ωB97X-D3(BJ) gives gaseous SiMe2(NEtMe)⁺ (singlet, cation of: (ethylmethylamido)dimethylsilicon) a zero-point energy EZP of 5.096 eV.
binary-encounter-Bethe (BEB) theory on Hartree-Fock orbitals with an ωB97M-V threshold predicts that gaseous Ru(cod)(CO) (name: carbonyl(1,5-cyclooctadiene)ruthenium) (remark: not checked against measurements; Hartree-Fock's electronic state may differ from DFT's) has a ⟨σ_ion v⟩ for Maxwellian electrons at kT_e = 2 eV of 1.5e-15 m³/s, a ⟨σ_ion v⟩ for Maxwellian electrons at kT_e = 3 eV of 8.7e-15 m³/s, a ⟨σ_ion v⟩ for Maxwellian electrons at kT_e = 5 eV of 4.5e-14 m³/s and a ⟨σ_ion v⟩ for Maxwellian electrons at kT_e = 10 eV of 2.1e-13 m³/s.
DFT (PBEsol) predicts that a single Co adatom on Pd(100) has an adatom–Pd bond length (shortest) at the lowest-barrier diffusion transition state of 2.27 Å, a height h at the TS of the most favorable hop, above the top atom of the clean surface of 1.64 Å, a Bader charge in the transition state (TS) of the easiest hop of 0.39 e and an abs(ms) of the adatom from Hirshfeld partitioning, saddle point of the lowest-barrier hop of 2.34 μB.
HSE06 ΔSCF on r2SCAN+rVV10 geometries gives an N atom (bonded to 2 C and Hf; one of 2 alike) of intact adsorbed Hf(NMe2)4 on fluorinated monoclinic HfO2(-111) surface (18.3 F/nm²) (adsorbate coverage of 0.76 per nm²) (remark: not checked against measurements; the surface is metastable, as it has a lower form; a bond of the surface opens) a N 1s core-level shift with respect to N bound to 2 C and Hf in gas-phase Hf(NMe2)4 of 1.82 eV.
rev-vdW-DF2 predicts that the CHCHCHCHCHCO/Rh(111) adsorption system (remark: this method missed its lab check) has a formation energy taking CH4(g), H2O(g) and H2(g) as reference states of 5.29 eV.
r2SCAN meta-GGA predicts that barium-doped ZrO2 in the polar Pca2_1 phase, Ba on 3.12% of cation sites with compensating V_O on 1.56% of O sites (Zr31BaO63 SQS (one configuration), (111) film strained biaxially by +2%, collective polarization reversal, anions crossing the cation planes, Pbcm-mediated) (remark: not checked against measurements) has a ferroelectric switching energy barrier of 149.3 meV per formula unit, an energy of the switched state referenced to the as-built state, dopants staying on the same sites of 1.4 meV per formula unit and a Ps = ΔP/2 along the c axis of 69.9 μC cm⁻².
HSE06 + Boltzmann transport with a constant mean free path predicts that YRe4Si2 (P42/mnm) (r2SCAN structure) (remark: not checked against measurements) has a three-axis-averaged transverse orbital Δρ/ρ(0) at Bℓ = 100 T nm (ℓ the mean free path) of 1.6 %, a three-axis-averaged transverse orbital Δρ/ρ(0) at Bℓ = 1000 T nm (ℓ the mean free path) of 57 %, a three-axis-averaged longitudinal orbital magnetoresistance at Bλ = 100 T·nm of 0.86 % and a three-axis-averaged longitudinal orbital magnetoresistance at Bλ = 1000 T·nm of 19 %.
rev-vdW-DF2 gives the O2/Ni(111) adsorption system a smallest bond length between O of the adsorbate and Ni of the surface of 1.81 Å and a r(O–O) within the adsorbate of 1.46 Å.
rev-vdW-DF2 predicts that CCHCHC adsorbed on Si-terminated TiSi2(111) (Strukturbericht C54) (remark: the surface itself rearranges) has a smallest bond length between C of the adsorbate and Si of the surface of 1.84 Å, a smallest bond length between C of the adsorbate and Ti of the surface of 2.24 Å, a longest C–C bond in the adsorbed species of 1.47 Å and an intra-adsorbate C–H bond length of 1.09 Å.
r2SCAN on r2SCAN+rVV10 geometries predicts that a surface Si atom (bonded to 4 Ni and Si, and to C of the adsorbate; 0.2 Å above the adsorbate-free surface's top heavy atom; one of 2 alike) beside reacted GaEt3 (split into C2H5Ga (on Ni) and 2 × C2H5 (on Si)) on clean NiSi(010) surface (indexed in Pnma with b as the shortest axis) (adsorbate coverage of 0.89 per nm²) (remark: the thin slab distorts; the surface is metastable, as it has a lower form; other products may be lower) has a Bader effective charge of silicon in the ground state of 0.92 e, a Si Bader charge (core-hole state, incl. hole charge) of -0.05 e and an initial-state Si 2p3/2 CLS range over like atoms (max − min) of 0.11 eV.
scalar-relativistic ωB97M-V predicts that an isolated Sb⁰–La⁰ atom pair (collision: head-on, energy: CM frame, electronic state: lowest found) (remark: not checked against measurements) has an internuclear separation at closest approach for E = 1000 eV of 0.744 Å and an internuclear separation at closest approach for E = 3000 eV of 0.535 Å.
PBEsol ΔSCF on r2SCAN geometries predicts that F on O's site next to In on Sn's site in rutile SnO2 (P42/mnm) (charge 0, atom: In with 5 O at 2.09 to 2.14 Å and 1 F at 2.29 Å, part of the defect) (remark: such values missed their lab check, which had only other elements) has an In 3d core-level binding energy shift relative to substitutional In on the Sn site in charge state -1 of 0.71 eV.
ωB97M-V//r2SCAN+rVV10 predicts that the reaction [C4H12NSi]* + Mo(cht)(CO)3 → [C4H12NSi]Mo(cht)(CO)2* + CO (Mo(cht)(CO)3 = tricarbonyl(cycloheptatriene)molybdenum) at a full inhibitor layer of bis(dimethylamino)dimethylsilane (bound by SiMe2(NMe2)2 + H* → SiC4H12N* + C2H7N; 1.8 per nm²), less one molecule per cell, on OH-terminated amorphous Al2O3 (7.2 OH nm⁻²) (slab cell with a surface area of 1.11 nm²) (remark: not checked against measurements; from a constrained structure, not a true saddle; one patch of a glass that a learned potential made; the constraint may raise the top; the slab has a lower form) has a transition-state energy relative to the separated reactants of 0.49 eV and an ETS − EIS, with the adsorbed state as initial state (IS) of 1.59 eV.
r2SCAN meta-GGA predicts that an O atom (bonded to 3 In; 2.41 Å from the defect) at interstitial H (charge +1; as a hydroxyl; nearest metals In at 2.3 Å, In at 2.6 Å, Zn at 2.6 Å, In at 2.6 Å and In at 2.8 Å) in amorphous InGaZnO_x (In/Ga/Zn molar ratio 4/1/1) (remark: not checked against measurements; a learned potential made the glass; without the cell's charged background, about 0.2 eV higher per unit of positive charge; with the core hole its sign may differ) has an initial-state O 1s core-level binding energy shift relative to the O average in the defect-free film of -0.48 eV and an O 1s binding energy shift in the initial-state approximation, relative to the same atom without the defect of 0.13 eV.
ωB97M-V//ωB97X-D3(BJ) predicts that the gas-phase dissociation LaOCl⁺ → LaCl⁺ + O (remark: not checked against measurements) has a 0 K dissociation energy of 4.36 eV.
r2SCAN meta-GGA gives a cadmium-on-silicon substitution (CdSi) in β-Si3N4 (P63/m, #176) (net magnetization 1 μB (q = -1), 0 μB (q = -2)) a configuration coordinate displacement ΔQ for the -1/-2 transition of 1.12 amu^½ Å and a maximum atomic displacement between charge states -1 and -2 of 0.07 Å.
r2SCAN+rVV10 predicts that a shorted capacitor of wurtzite Al0.67Sc0.33N (0001) between Ti-ended TiN(111) electrodes (8 cation planes thick, ordered alloy with zigzag chains of the rarer cation, at +1% biaxial strain, rock-salt TiN strained to fit the film, abrupt single-domain model, planes counted from the interface that the polarization points away from) (remark: not checked against measurements) has a mean Bader charge per cation in cation plane 1 of 2.14 e, a mean Bader charge per cation in cation plane 2 of 2.23 e, a mean Bader charge per cation in cation plane 3 of 2.23 e, a mean Bader charge per cation in cation plane 4 of 2.23 e, a mean Bader charge per cation in cation plane 5 of 2.23 e and a mean Bader charge per cation in cation plane 6 of 2.23 e.
optB88-vdW//rev-vdW-DF2 gives the reaction CCCCC* → CCCC* + C* on Ni-terminated δ-Ni2Si(100) (axes b < a < c) (remark: not checked against measurements) a ΔE_rxn (species adsorbed separately) of 0.81 eV.
rev-vdW-DF2 gives Ti(CH3NCH2)(N(CH3)2)3 adsorbed on Al-terminated γ-TiAl(110) a longest titanium-nitrogen bond length in the adsorbate of 2.39 Å, a longest carbon-nitrogen bond length in the adsorbate of 1.48 Å and an intra-adsorbate Ti–C bond length of 2.56 Å.
LAK on r2SCAN geometries predicts that an O atom (bonded to 1 In, 1 Ga and 1 Zn; 2.83 Å from the defect) at an O vacancy holding one H (charge +1; as H on metal; the missing O was bonded to 1 In, 1 Ga and 2 Zn; nearest metals Ga at 1.8 Å, Zn at 2.0 Å, In at 2.1 Å, Zn at 2.7 Å and Zn at 3.0 Å) in amorphous In-Ga-Zn oxide (In:Ga:Zn = 5:1:6) (remark: such values missed their lab check; a learned potential made the glass) has a NQCC C_Q for ¹⁷O of 4.55 MHz.
r2SCAN meta-GGA predicts that an O atom (bonded to 4 In; 3.00 Å from the defect) at an O vacancy holding one H (charge +1; as H on metal; the missing O was bonded to 3 In and 1 Zn; nearest metals In at 1.9 Å, In at 2.5 Å, Zn at 2.6 Å, In at 2.7 Å and In at 3.3 Å) in amorphous InGaZnO_x (In/Ga/Zn molar ratio 2/1/1) (remark: not checked against measurements; a learned potential made the glass; includes a lasting rearrangement of the glass; without the cell's charged background, about 0.2 eV higher per unit of positive charge; with the core hole its sign may differ) has an initial-state O 1s core-level binding energy shift relative to the O average in the defect-free film of 0.76 eV and an O 1s binding energy shift in the initial-state approximation, relative to the same atom without the defect of 0.01 eV.
RPBE//rev-vdW-DF2 predicts that CCHCCHCC* → CCHCC* + CHC* on Ru(10-15) has an activation barrier relative to the adsorbed reactant of 0.95 eV.
LAK on r2SCAN geometries gives an In atom (bonded to 5 O; 3.87 Å from the defect) at an O vacancy holding one H (charge +1; as H on metal; the missing O was bonded to 1 In, 2 Ga and 1 Zn; nearest metals Ga at 1.8 Å, Zn at 2.1 Å, In at 2.3 Å, Ga at 2.3 Å and Ga at 3.4 Å) in InGaZnO4 in the amorphous phase (remark: such values missed their lab check, which had only other elements; a learned potential made the glass) a ¹¹⁵In quadrupole coupling C_Q (eQV_zz/h) of -268 MHz.
PBEsol ΔSCF on r2SCAN geometries predicts that an O atom (bonded to 2 Al at 1.82 to 2.02 Å and 1 Ti at 1.86 Å; bonded to the added Al; 2.0 Å into the amorphous Al2O3 from the electrode's outer plane) at Al on Ti's site (2.0 Å into the amorphous Al2O3 from the electrode's outer plane) in a stack of TiN(001)/a-Al2O3/TiN(001) (+5.2 O/nm²) (remark: atoms' shifts narrowly missed their lab check; one small model of the interface; the stack has a lower, rebuilt form; includes a wider rearrangement of the stack; atoms move off their sites; the oxide's binding energies are probably too high) has an O 1s BE (vs. EF, calibrated to one measured line) of 530.38 eV.